Computed values

[r²SCAN] vacancy–hydrogen complex with two H in one V_O in low-density amorphous InGaZnO4 (5.24 g/cm³) (remark: a learned potential made the glass; not checked against measurements; the RPA puts such levels lower in energy): σ of ε(+2/0) over sites = 0.10 eV, standard deviation of the (+2/0) charge transition level over sites, after any downhill hop in each charge state = 0.26 eV